Calculated properties

Au₂Cl₆FrK in P2₁/m, No. 11 was studied in HSEsol, where its formation enthalpy equals -1.09 eV per atom.
F₆LiOs in R3̄, No. 148 was studied in r²SCAN, where its formation enthalpy equals -2.37 eV per atom.
Within r²SCAN, Fe₅Li₂S₈ in P2, No. 3 is found to have a formation enthalpy of -0.73 eV per atom.
Ge₂MnNdNi in P4₂/mmc, No. 131 was studied in r²SCAN, where its formation enthalpy equals -0.65 eV per atom.
Within r2SCAN+rVV10, PdRbTe in P4/nmm, No. 129 is found to have a formation enthalpy of -0.62 eV per atom.
Within r²SCAN, NiPV₄ in I422, No. 97 is found to have a formation enthalpy of -0.51 eV per atom.
Within r²SCAN, BaMg(SO4)2 in P-3m1 is found to have a formation enthalpy of -2.28 eV per atom.
perovskite yttrium orthoferrite was studied in r²SCAN, where its formation enthalpy equals -2.81 eV per atom.
Within r²SCAN, BeF₂O₅P₂ in I2₁3, No. 199 is found to have a formation enthalpy of -2.61 eV per atom.
B₅SiTa₃ in Cmcm, No. 63 was studied in PBE, where its formation enthalpy equals -0.61 eV per atom.
NdMgNi4 in F-43m was studied in PBE, where its formation enthalpy equals -0.32 eV per atom.
Within HSE06, BaZrN2 in P4/nmm is found to have a formation enthalpy of -1.38 eV per atom.